At the r2SCAN level, Fe2Zn [P-3m1] shows a net moment of 1.59 μB/atom. At the r2SCAN level, MgNi47Cu16 [I4/mmm] (remark: the magnetic order is undecided) shows a largest atomic moment of 0.64 μB, a magnetisation of 0.43 T and a size of the spin polarisation at Fermi level of 59 %. At the r2SCAN level, GaCu<sub>3</sub> (30-31) [P6<sub>3</sub>/mmc, hexagonal] shows a work function of 4.68 eV. According to r2SCAN, Ti<sub>2</sub>Zr<sub>3</sub>Si<sub>3</sub> (10-10) [P6<sub>3</sub>/mcm, hexagonal] has a surface energy of 2.19 J/m2. At the HSE06, as a correction to r²SCAN+rVV10 level, CrHgTeO<sub>6</sub> (11-2) [C2/c, monoclinic] (remark: about 0.5 eV less on a face of like energy) shows an ionisation energy by HSE06 of 8.30 eV and an electron affinity by HSE06 at the most stable face of 5.68 eV. At the PBE0 level, Zn16TcSi15O48 [P1] shows a volume of 14.0 Å³/atom. According to HSE06, LuNaTe<sub>2</sub> [R-3m, rhombohedral] has a calculated least direct gap of 3.26 eV, a calculated band gap with spin-orbit coupling of 1.61 eV, a density of 6.10 g/cm³ and an energy above competing phases of -98 meV/atom. According to HSE06, KSbTeO<sub>6</sub> [P-31c, trigonal] has an energy of formation of -1.36 eV/atom.